A vacant sulfur site in Ag10Si3S11 (P-1, #2) (Wyckoff site 2i, x = 0.28, y = 0.16, z = 0.61) was studied in HSE (remark: further charges may be stable), where its trap level Et − Ev (+2/0) equals 0.56 eV and its trap depth Ec − Et (+2/0) equals 1.45 eV.
Within r2SCAN with HSE06 band edges, nitrogen on the oxygen site in MgGe2O5 (P-1, #2) (Wyckoff site 2i, x = 0.41, y = 0.2, z = 0.0) is found to have an acceptor ionization energy (0/-1) of 2.54 eV and a trap depth Ec − Et (0/-1) of 2.12 eV.
Within r2SCAN+U, CrNiO4 (011) (Cmcm, #63) (4 O termination above Cr, from the bulk band edges) is found to have an ionization potential of 8.11 eV.
A small electron polaron in TiNaCsO3 (Cmcm, #63) was studied in r²SCAN, where its energy gain of the trapped state over the delocalized state equals 0.57 eV, its Ec − Et equals 1.53 eV, its structural distortion energy ΔE_dist equals 0.96 eV and its barrier height for site-to-site hopping equals 0.08 eV.
Nitrogen on the silicon site in Ca3SiO (Imma, #74) was studied in r2SCAN with HSE06 band edges, where its number of unpaired electrons (q = +1) equals 0.00 and its number of unpaired electrons (q = 0) equals 1.
AlAgTeS (11-1) (Cc, #9) (Te termination above Al, from the bulk band edges) was studied in HSE, where its ionization potential equals 6.12 eV.
Diffusion of interstitial phosphorus in 3C-SiC (+3 charge state) was studied in RPA+ on r2SCAN's orbitals (remark: In r2SCAN a form with the displaced host atom further from the guest, or the host further rearranged, lies up to 0.5 eV below the lowest compact form; this method missed its lab check), where its ΔEm for three-dimensional migration equals 1.73 eV.
ZnCu2GeSe2S2 (010) (Fmm2, #42) (ZnGeS2 termination above Cu2Se2, from the bulk band edges) was studied in r²SCAN, where its ionization potential equals 5.39 eV.